Formula & Space group & Functional & Result \\
\hline
La$_{3}$RhPd & P2$_{1}$/c & DFT (r2SCAN) & average Bader charge of La 1.16 e; average Bader charge of Rh -1.85 e; average Bader charge of Pd -1.61 e \\
BaRuAsF & P4/nmm & DFT (r2SCAN) & V/N 21 Å³/atom \\
Ba2Zn3In5 & P-4m2 & DFT (r2SCAN) & N(E$_{F}$) 0.39 per eV per atom \\
La$_{2}$MgCoTe & P4/mmm & r²SCAN+rVV10 & Mg–Co nearest-neighbor distance 2.48 Å; La–Co nearest-neighbor distance 2.57 Å; La–Te nearest-neighbor distance 3.57 Å \\
MoRu$_{2}$ & P6$_{3}$/mmc & DFT (r2SCAN) & V/N 15 Å³/atom \\
BaLa$_{5}$Se$_{6}$ & C2/m & r²SCAN+rVV10 & occupied Se 4p band center relative to the Fermi level -4.33 eV \\
RbAgVTe3 & P21/m & r²SCAN+rVV10 & V$_{zz}$(Rb) -2.07 ×10²¹ V/m²; asymmetry parameter of the electric field gradient at Rb 0.60; Rb quadrupolar coupling constant C$_{Q}$ (absolute value) 6.68 MHz; highest nuclear quadrupole resonance frequency of rubidium 3.53 MHz; V$_{zz}$(Ag) -1.57 ×10²¹ V/m²; asymmetry parameter of the electric field gradient at Ag 0.63 \\
LiAcNH & P4/nmm & DFT (r2SCAN) & formation energy -0.9 eV/atom \\
Cd(HF$_{2}$)$_{2}$ & Fddd & DFT (r2SCAN) & E_above_hull 0.0 meV per atom; E$_{coh}$ per atom 3.35 eV/atom; theoretical density 4.42 g/cm^3 \\
YScGa6 & P-6m2 & DFT (r2SCAN) & V/N 18 Å³/atom \\
RbMnP$_{2}$O$_{7}$ & P2$_{1}$/c & r²SCAN+U & V/N 14 Å³/atom \\
Tl$_{3}$Nd$_{2}$AcTe$_{6}$ & C2/m & r²SCAN+rVV10 & formation energy -1.3 eV/atom \\
Sr$_{4}$CrMoO$_{8}$ & C2/m & r²SCAN+U & VB1–VB2 splitting in the spin channel of the VBM 0.43 eV \\
SrPd$_{2}$S$_{3}$ & P4$_{1}$2$_{1}$2 & hybrid DFT (HSE06) & calculated direct band gap 2.18 eV; calculated E$_{g}$^SOC 1.90 eV \\
stannite-type Cu$_{2}$CdSiTe$_{4}$ & - & r²SCAN+rVV10 & average Bader charge of Cu 0.21 e; average Bader charge of Cd 0.58 e; average Bader charge of Si 0.80 e; average Bader charge of Te -0.45 e \\
FeSbS & Pbca & DFT (r2SCAN) & calculated band gap 0.7 eV \\
C$_{9}$H$_{9}$NO$_{5}$S & P$\bar{1}$ & hybrid DFT (HSE06) & calculated direct band gap 3.49 eV; calculated E$_{g}$^SOC 3.49 eV \\
ordered Mg$_{0.5}$Zn$_{0.5}$O & R$\bar{3}$m & r²SCAN shifted to the HSE06 gap & refractive index in the long-wavelength limit 1.85; optical permittivity ε$_{opt}$ 3.43; 589 nm refractive index 1.88; zero-frequency electronic birefringence Δn(0) 0.005; birefringence Δn at 589 nm 0.006; Abbe number V$_{d}$ 47 \\
La$_{4}$YSb$_{5}$ & I4/m & r²SCAN+rVV10 & percentage of solar radiation absorbed by an opaque slab 61 %; T$_{lum}$ (film thickness 10 nm) 38 %; bandwidth of hyperbolic dispersion 0.00 eV; mean imaginary part of the interband dielectric function from 800 to 2500 nm 11 \\
Rb$_{2}$U$_{2}$ZrS$_{6}$ & C2/m & r²SCAN+rVV10 & Zr–S nearest-neighbor distance 2.61 Å; U–S nearest-neighbor distance 2.78 Å; Rb–S nearest-neighbor distance 3.29 Å \\
ordered Hf$_{0.5}$Zr$_{0.5}$S$_{3}$ & Pm & r²SCAN+rVV10 shifted to the HSE06 gap & calculated absorption onset relative to the band gap 0.35 eV; energy at which direct absorption first reaches 10 per micrometre 2.72 eV; direct-transition absorption coefficient α(589 nm) 0.30 per μm; theoretical maximum power conversion efficiency of a 0.5 μm thick solar cell from direct absorption 15.1 % \\
Ca$_{4}$Ti$_{4}$O$_{11}$ & Pm & r²SCAN+U & C11 265 GPa; C12 94.9 GPa; C13 82.5 GPa; C22 233 GPa; C23 78.4 GPa; C33 280 GPa \\
K$_{3}$CoO$_{2}$ & Pnma & hybrid DFT (HSE06) & calculated band gap 2.9 eV \\
Y6AgSe4 & Cmcm & r²SCAN+rVV10 & V$_{zz}$(Ag) -7.60 ×10²¹ V/m²; asymmetry parameter of the electric field gradient at Ag 0.27 \\